First-principles data

BaBeO$_{2}$ (I4/mcm, no. 140) | HSE06 | calculated lowest direct bandgap 4.85 eV
LiUN$_{2}$ (I4$_{1}$/amd, no. 141) | r²SCAN | calculated lowest direct bandgap 0.91 eV
CsRbMgFeF$_{6}$ (I$\bar{4}$m2, no. 119) | r²SCAN | calculated lowest direct bandgap 1.42 eV
Bi$_{2}$Se$_{2}$S (P3m1, no. 156) | HSE06 | calculated lowest direct bandgap 1.25 eV
Rb$_{3}$I$_{2}$ (R32, no. 155) | HSE06 | calculated lowest direct bandgap 0.33 eV
Na2NiF6 (P321) | HSE06 | calculated lowest direct bandgap 4.73 eV | crystallographic density D$_{x}$ 3.00 g/cm^3
BiCdSe$_{2}$Br (Pnma, no. 62) | HSE06 | calculated lowest direct bandgap 2.20 eV
Cs$_{2}$Te (Pnma, no. 62) | HSE06 | calculated lowest direct bandgap 2.65 eV; vs experiment: band gap = 3.3 eV
K$_{2}$NiCl$_{2}$F$_{2}$ (I4/mmm, no. 139) | r²SCAN | calculated lowest direct bandgap 3.07 eV
Sr(IO$_{3}$)$_{2}$ (P3, no. 143) | HSE06+D3 | calculated lowest direct bandgap 5.49 eV | crystallographic density D$_{x}$ 4.97 g/cm^3 | energy relative to competing phases 54 meV per atom; vs experiment: Sr(IO3)2 (P-1): density = 5.045 g/cm³ (288 K)
SrMgTiO$_{4}$ (P4/nbm, no. 125) | r²SCAN | calculated lowest direct bandgap 4.96 eV
LiPO$_{3}$ (C2/c, no. 15) | HSE06 | calculated lowest direct bandgap 8.06 eV | crystallographic density D$_{x}$ 2.53 g/cm^3; vs experiment: LiPO3 (monoclinic, P2/c): density = 2.461 g/cm³
BaAgOS (C2/m) | HSE06 | calculated lowest direct bandgap 2.65 eV | crystallographic density D$_{x}$ 5.71 g/cm^3
CsPaF$_{6}$ (Cmme, no. 67) | r²SCAN | calculated lowest direct bandgap 4.56 eV
V$_{2}$WO$_{8}$ (Cm, no. 8) | HSE06 | calculated lowest direct bandgap 2.95 eV
Sr$_{2}$SeS (R$\bar{3}$m, no. 166) | HSEsol | calculated lowest direct bandgap 3.60 eV | crystallographic density D$_{x}$ 4.21 g/cm^3 | energy relative to competing phases 6 meV per atom
NbS3-I (P-1) | HSE06 | calculated lowest direct bandgap 1.40 eV; vs experiment: NbS3 (type II, P21/m): band gap = 0.38 eV (Peierls (CDW) gap 2Δ, below the Peierls transition, resistivity)
Cr$_{2}$RhO$_{4}$ (Fd$\bar{3}$m, no. 227) | r²SCAN | calculated lowest direct bandgap 1.31 eV
Al$_{4}$SiAs$_{2}$S (I$\bar{4}$2m, no. 121) | HSE06+D3 | calculated lowest direct bandgap 2.03 eV | crystallographic density D$_{x}$ 3.06 g/cm^3
YSe$_{2}$ (P2$_{1}$/c, no. 14) | HSE06 | calculated lowest direct bandgap 1.61 eV
LuOF (P21/m) | HSE06 | calculated lowest direct bandgap 6.34 eV | crystallographic density D$_{x}$ 8.60 g/cm^3 | energy relative to competing phases 24 meV per atom
NaBaP (P$\bar{6}$2m, no. 189) | HSE06 | calculated lowest direct bandgap 1.55 eV | crystallographic density D$_{x}$ 3.74 g/cm^3 | energy relative to competing phases -76 meV per atom
tetragonal TlInTe$_{2}$ (I4/mcm, no. 140) | HSE06 | calculated lowest direct bandgap 1.21 eV | crystallographic density D$_{x}$ 7.01 g/cm^3 | energy relative to competing phases -76 meV per atom
BiCdO2Cl (P21/m) | HSE06 | calculated lowest direct bandgap 4.30 eV